Compound & Space group & Case & Theory & Remark & Result \\
\hline
(CH3)2NNH2 adsorbed on Rh(111) precovered with 1.9 acac per nm² & - & 1.57 nm² cell, acac: acetylacetonate & r2SCAN+rVV10//rev-vdW-DF2 & the same calculation in rev-vdW-DF2 missed its lab check on clean surfaces; the slab's lower magnetic state isn't used & adsorption energy (negative if bound) -2.03 eV \\
vacancy-compensated Sr-doped Hf$_{0.5}$Zr$_{0.5}$O$_{2}$ in the antipolar Pbca structure, 6.25% Sr on cation sites, 3.12% V_O on O sites & - & epitaxially strained to the (001) plane of the polar phase at -2% biaxial strain, in its own lowest-energy orientation, single Hf$_{15}$Zr$_{15}$Sr$_{2}$O$_{62}$ SQS & DFT (PBEsol) & not checked against measurements & energy relative to the polar Pca21 film -47.8 meV per formula unit \\
ScBr$_{3}$ adsorbed on the Al/Sc-terminated (111) surface of Al$_{3}$Sc precovered with Al at 16.4 nm⁻² & - & 1.16 nm² surface supercell & rev-vdW-DF2 & this method missed its lab check on clean surfaces; the surface itself rearranges & adsorption energy (negative if bound) -2.94 eV; change in adsorption energy from the clean surface (positive if weaker) 0.27 eV \\
an adatom of F on free-standing monolayer GeSe (puckered) & - & - & dielectric-dependent range-separated hybrid r2SCAN & - & most stable charge with Fermi level in mid gap -1 e; highest stable charge 1 e; lowest stable charge -1 e \\
gaseous SiH3(NEt2) & - & name: (diethylamino)silane & G0W0@ωB97X-D3(BJ)//ωB97X-D3(BJ) & not checked against measurements & binding energy of occupied level 13 (counted from the highest, with levels of like energy grouped) 21.1 eV; binding energy of occupied level 14 (counted from the highest, with levels of like energy grouped) 23.3 eV; binding energy of occupied level 15 (counted from the highest, with levels of like energy grouped) 24.4 eV; binding energy of occupied level 16 (counted from the highest, with levels of like energy grouped) 27.8 eV \\
hydroxylated (-111) surface of monoclinic ZrO$_{2}$ with 4.5 bridging OH groups per nm² & - & surface Zr atom (bonded to 6 O, and to Cl of the adsorbate; 1.7 Å below the adsorbate-free surface's top heavy atom; one of 2 alike) beside intact adsorbed Si2Cl6, adsorbate coverage of 0.75 per nm² & PBEsol ΔSCF on r2SCAN+rVV10 geometries & its lab check passed, but had no case like this; partly dissociated, with a bond stretched by over 18%; its calibration, in a metal, may not carry over; a bond of the surface opens; less sure for a transition metal in a compound & core-level Zr 3d5/2 binding energy (from the vacuum level of the adsorbate-free surface, calibrated to one measured line) 185.93 eV \\
adsorbed methanol on the bare (110) surface of niobium & - & adsorbed without dissociation, 0.81/nm² & RPBE & the same calculation in r2SCAN+rVV10 missed its lab check; at best metastable, as a reacted form is lower in r2SCAN+rVV10 & adsorption energy (negative if bound) -0.32 eV \\
aqueous [Ti(C$_{4}$H$_{5}$O$_{6}$)(OH)$_{2}$(H$_{2}$O)$_{2}$]⁺ ion & - & octahedral, singlet, ligand bound by 1 alcohol O and 1 alcohol OH, protonated at carboxyl O ×2 and coordinated alcohol O; ligand, in any protonation state: L-tartrate & ωB97M-V/SMD//B3LYP-D4 with 12 explicit outer waters & - & total intrinsic atomic orbital charge on the outer waters 0.57 e \\
amorphous In-Ga-Zn oxide (In:Ga:Zn = 3:1:2) & - & H atom (neighbours Zn at 1.62 Å (which has 3 O), In at 2.07 Å (5 O); nearest O at 2.64 and 2.76 Å) at an O vacancy holding one H (charge -1; as H on metal; the missing O was bonded to 1 In, 1 Ga and 2 Zn; nearest metals Ga at 2.0 Å, Zn at 2.1 Å, Zn at 2.1 Å, In at 2.5 Å and Ga at 3.3 Å) & LAK on r2SCAN geometries & such values missed their lab check, which had only other elements; a learned potential made the glass; it may ionize in a larger cell; metals trap two of the electrons, and in HSE06 such forms are almost never as stable as charge +1 & quadrupole coupling C_Q of ²H 0.069 MHz; field-gradient asymmetry η 0.15 \\
clean (110) surface of tantalum & - & surface Ta atom (bonded to H and 10 Ta, and to C of the adsorbate; 0.1 Å above the adsorbate-free surface's top heavy atom; one of 2 alike) beside reacted ZnEt2 (split into C2H5Zn (on Ta) and C2H5 (on Ta)), adsorbate coverage of 0.81 per nm² & PBEsol ΔSCF on r2SCAN+rVV10 geometries & its lab check passed, but had no case like this; other products may be lower & core-level Ta 4f7/2 binding energy (from the Fermi level, calibrated to one measured line) 22.03 eV; core-level Ta 4f7/2 binding-energy shift (relative to the substrate's own line) 0.46 eV \\
orthorhombic NiSi & Pnma, No. 62 & randomly distributed substitutional Zn on Si sites, 24% of Si sites, equivalent to 12.0 per 100 total lattice sites & r2SCAN on PBEsol geometries & a cell changed shape, which a film might not allow & density of states at the Fermi level 0.26 states/(eV atom) \\
Al(N(CH3)2)3 adsorbed on Al/Cu-terminated η2-CuAl(001) (axes b < c < a) & - & - & detailed balance with unit sticking on optB88-vdW//rev-vdW-DF2 & the same calculation in rev-vdW-DF2 missed its lab check on binding energies & log10 of the desorption rate constant in s⁻¹ (200 °C) -13.8; log10 of the desorption rate constant in s⁻¹ (300 °C) -8.1; log10 of the desorption rate constant in s⁻¹ (400 °C) -4.1 \\
gas-phase ligand exchange Ir(hfac)(CO)2 + SiH2Cl2 → IrCl(CO)2 + SiH2ClOC(CF3)(CHC(CF3)(O)) & - & hfac: hexafluoroacetylacetonate & ωB97X-D3(BJ) & - & reaction entropy at 298 K and 1 bar 34.9 J/(mol K); zero-point contribution to the reaction enthalpy -1.5 kJ/mol \\
orthorhombic Si$_{2}$CN$_{4}$ & Aea2, No. 41 & Co dopant on a C site & r2SCAN with HSE06 band edges & less sure for a partly filled d or f shell; the host's gap may be too narrow; this method missed its lab check & transition level above valence band (+1/0) 1.14 eV; transition level below conduction band (+1/0) 4.64 eV; transition level above valence band (0/-1) 3.12 eV; transition level below conduction band (0/-1) 2.65 eV; transition level above valence band (-1/-2) 3.48 eV; transition level below conduction band (-1/-2) 2.29 eV \\
hexagonal NbN & P-6m2, No. 187 & vacancy-assisted Ni migration, N sublattice, paired with V_N, rich limits at the elemental references or the onset of spontaneous vacancy formation, other compounds not considered & optB86b-vdW on r2SCAN geometries & the same calculation in r2SCAN missed its lab check; diffusion in real samples may be far faster & activation energy of diffusion with equilibrium vacancies (Nb-rich) 3.71 eV; activation energy of diffusion with equilibrium vacancies (N-rich) 6.38 eV \\
clean (111) surface of nickel & - & reacted EtSH (split into C2H5S (on Ni) and H (on Ni)), adsorbate coverage of 1.20 per nm² & r2SCAN on r2SCAN+rVV10 geometries & other products may be lower & work function with the adsorbate 3.95 eV \\
glassy In$_{2}$O$_{3}$ & - & one He atom, at the minimum-energy site of one simulation cell, centre 2.41 Å from the closest atom of the guest-free glass, closest contact He···O = 2.50 Å & PBE0-D3(BJ) on r2SCAN+rVV10 geometries & not checked against measurements; a learned potential made the glass & solution energy (from the free gas, negative if bound) 0.17 eV \\
adsorbate-free GaN(10-10) & - & ordered monolayer of the amine C8H19N (R-NH2 → RNH2*, R = octyl), 4.06 molecules/nm², 2 per cell & rev-vdW-DF2 & not checked against measurements; protons moved, so the layer isn't quite the equation's product & reaction energy per molecule (from the uncoated surface and the gas, negative if favourable) -2.48 eV; reaction energy per area (from the uncoated surface and the gas, negative if favourable) -10.1 eV/nm² \\
gaseous AlBrI2 & - & name: bromodiiodoaluminium & G0W0@ωB97X-D3(BJ)//ωB97X-D3(BJ) & - & binding energy of occupied level 1 (counted from the highest, with levels of like energy grouped) 10.0 eV \\
single Sb atom adsorbed on clean RuAl(110) & - & - & rev-vdW-DF2 & not checked against measurements & adsorption energy from the free atom (negative if bound) -4.310 eV \\
hexagonal Ti & P6$_{3}$/mmc, No. 194 & free-standing [0001] NW (diameter 0.58 nm), 7 atoms per unit cell & RPBE on rescaled r2SCAN geometries & partly reconstructed from the ideal cut; a lower magnetic state may have been missed & largest atomic magnetic moment 1.41 μB; lowest atomic magnetic moment (negative if opposed to the largest) -0.94 μB; net sum of the atomic magnetic moments (per 7-atom cell) 1.57 μB \\
wurtzite AlN & P6$_{3}$mc, No. 186 & complex of a Ga dopant on an Al site and a Hf dopant on an Al site, most stable configuration of each charge state & DD-r2SCAN & not checked against measurements & relaxation volume (charge -1, Fermi level at the valence band top) 16.2 Å³; relaxation volume (charge -1, Fermi level at the conduction band bottom) 9.2 Å³; slope of the formation energy with tensile biaxial strain in the (001) plane (charge -1, Fermi level at the valence band top) -423 meV/%; slope of the formation energy with tensile strain under uniaxial stress along [100] (charge -1, Fermi level at the valence band top, minimum over orientations) -165 meV/%; slope of the formation energy with tensile strain under uniaxial stress along [100] (charge -1, Fermi level at the valence band top, maximum over orientations) -143 meV/% \\
the gas-phase protolysis RuCp2 + CH3SH → Ru(CH3S)Cp + CpH & - & - & ωB97M-V//ωB97X-D3(BJ) & this method missed its lab check on activation energies; the saddle lies below the separated products; part of the path wasn't followed, so the barrier may be higher & activation enthalpy at 298 K (from separated reactants, singlet path) 178.1 kJ/mol \\
clean (0001) surface of cobalt & - & Co atom (in C11H10Co2O5; bonded to 4 C, and to 4 Co of the surface) of the adsorbed product of the step CCTBA → CO* + C11H10Co2O5* (CCTBA dissociates at its Co-C bond), adsorbate coverage of 1.19 per nm² & r2SCAN on r2SCAN+rVV10 geometries & the product may have lower forms & Bader charge of Co (ground state) 0.41 e; Bader charge of Co (with the core hole, counting its charge) 0.28 e; local spin moment of Co (ground state) 0.35 μB; local spin moment of Co (with the core hole) 0.05 μB; adsorbate's gain of Bader electrons with the core hole (which overstates the charge transfer) 0.94 \\